DFT results

formula	symmetry	case	method	remark	result
cobalt disilicide	No. 225	fluorite structure, (111)[1-10] shear, other stress components relaxed	r2SCAN meta-GGA	-	strain energy (at 1.4% shear strain) 0.5 meV/atom; strain energy (at 3.5% shear strain) 2.9 meV/atom; strain energy (at 7% shear strain) 11.6 meV/atom; strain energy (at 10.5% shear strain) 25.5 meV/atom
WC	P-6m2	WC-type structure, in tension along [0001], other stresses relaxed	r2SCAN meta-GGA	past the first instability in r2SCAN	strain energy (at 30% tensile strain) 1494.6 meV/atom; strain energy (at 32.5% tensile strain) 1658.9 meV/atom; strain energy (at 35% tensile strain) 1818.0 meV/atom
iridium dioxide	No. 136	rutile-type structure, shear on (001) along [010], other stresses relaxed	r2SCAN meta-GGA	run without spin, though a magnetic state lies lower at the highest stress	strain energy (at 21% shear strain) 179.9 meV/atom; strain energy (at 24.5% shear strain) 246.8 meV/atom; strain energy (at 28% shear strain) 324.8 meV/atom; strain energy (at 31.5% shear strain) 412.7 meV/atom; strain energy (at 35% shear strain) 510.5 meV/atom; strain energy (at 35.9% shear strain) 536.8 meV/atom
tungsten disilicide	No. 139	C11b, tension ∥ [111], all other σ_ij = 0	r2SCAN meta-GGA	past the first instability in r2SCAN	strain energy (at 19.7% tensile strain) 483.9 meV/atom; strain energy (at 20% tensile strain) 493.8 meV/atom
CdSe	P63mc	wurtzite structure, in shear on (0001) along [2-1-10], other stresses relaxed	r2SCAN meta-GGA	-	strain energy (at 1.4% shear strain) 0.2 meV/atom; strain energy (at 3.5% shear strain) 1.4 meV/atom; strain energy (at 7% shear strain) 5.6 meV/atom; strain energy (at 10.5% shear strain) 12.5 meV/atom; strain energy (at 14% shear strain) 21.9 meV/atom; strain energy (at 17.5% shear strain) 33.4 meV/atom
Ni	Fm-3m	in shear on (111) along [1-10], other stresses relaxed	DFT (PBEsol)	-	strain energy (at 15.8% shear strain) 51.2 meV/atom; strain energy (at 17.5% shear strain) 59.0 meV/atom
W	Im-3m	ordered alloy with Re on 1 of 16 W sites, neutral W15Re cell of symmetry Pm-3m, in tension along [100], other stresses relaxed	r2SCAN meta-GGA	-	strain energy (at 1% tensile strain) 2.0 meV/atom; strain energy (at 2.5% tensile strain) 12.2 meV/atom; strain energy (at 5% tensile strain) 46.6 meV/atom; strain energy (at 7.5% tensile strain) 98.9 meV/atom; strain energy (at 10% tensile strain) 163.2 meV/atom; strain energy (at 12.5% tensile strain) 233.1 meV/atom
germanium monotelluride	No. 160	polar rhombohedral, shear system (01-1-1)[10-11], other five stress components relaxed	r2SCAN meta-GGA	-	strain energy (at 1.4% shear strain) 0.4 meV/atom; strain energy (at 2.4% shear strain) 1.2 meV/atom; strain energy (at 3% shear strain) 1.9 meV/atom; strain energy (at 3.5% shear strain) 2.6 meV/atom; strain energy (at 3.9% shear strain) 3.3 meV/atom
cadmium telluride	No. 216	strained along the (111) plane normal, no lateral cell relaxation	r2SCAN meta-GGA	-	strain energy (at 1.2% tensile strain) 1.0 meV/atom; strain energy (at 3% tensile strain) 6.4 meV/atom; strain energy (at 6% tensile strain) 24.9 meV/atom; strain energy (at 9% tensile strain) 53.7 meV/atom; strain energy (at 12% tensile strain) 90.1 meV/atom; strain energy (at 13.5% tensile strain) 109.9 meV/atom
titanium mononitride	No. 225	ordered V-for-Ti substitution (1 per 8 Ti sites), neutral Ti7VN8 cell of symmetry Fm-3m, in tension along [100], other stresses relaxed	r2SCAN meta-GGA	-	strain energy (at 1% tensile strain) 1.6 meV/atom; strain energy (at 2.5% tensile strain) 9.4 meV/atom; strain energy (at 5% tensile strain) 34.1 meV/atom; strain energy (at 7.5% tensile strain) 69.8 meV/atom; strain energy (at 10% tensile strain) 112.8 meV/atom; strain energy (at 12.5% tensile strain) 159.6 meV/atom
silicon dioxide	No. 92	α-cristobalite structure, shear system (010)[100], remaining stresses zero	r2SCAN meta-GGA	past the first instability in r2SCAN	strain energy (at 56% shear strain) 389.7 meV/atom
InP	F-43m	ordered alloy with Te on 1 of 8 P sites, neutral In8P7Te cell of symmetry F-43m, in tension along [111], other stresses relaxed	r2SCAN meta-GGA	-	strain energy (at 1% tensile strain) 0.5 meV/atom; strain energy (at 2.5% tensile strain) 3.3 meV/atom; strain energy (at 5% tensile strain) 13.8 meV/atom; strain energy (at 7.5% tensile strain) 32.2 meV/atom; strain energy (at 10% tensile strain) 57.9 meV/atom; strain energy (at 12.5% tensile strain) 89.8 meV/atom
NbN	Fm-3m	in tension along [221], other stresses relaxed	r2SCAN meta-GGA	in r2SCAN the structure is unstable, or nearly so, even before it's strained	strain energy (at 8.8% tensile strain) 47.1 meV/atom; strain energy (at 10% tensile strain) 55.9 meV/atom
Ag	Fm-3m	in shear on (110) along [001], other stresses relaxed	r2SCAN meta-GGA	past the first instability in r2SCAN	strain energy (at 17.5% shear strain) 65.5 meV/atom; strain energy (at 21% shear strain) 89.2 meV/atom; strain energy (at 23% shear strain) 102.5 meV/atom; strain energy (at 24.5% shear strain) 112.5 meV/atom; strain energy (at 26.2% shear strain) 123.5 meV/atom; strain energy (at 28% shear strain) 133.9 meV/atom
platinum dialuminide	No. 225	fluorite structure, (001)[110] shear, other stress components relaxed	r2SCAN meta-GGA	-	strain energy (at 1.4% shear strain) 0.5 meV/atom; strain energy (at 3.5% shear strain) 3.2 meV/atom; strain energy (at 7% shear strain) 12.7 meV/atom
Co	P63/mmc	in shear on (11-22) along [11-2-3], other stresses relaxed	DFT (PBEsol)	-	strain energy (at 12.2% shear strain) 57.3 meV/atom; strain energy (at 14% shear strain) 69.3 meV/atom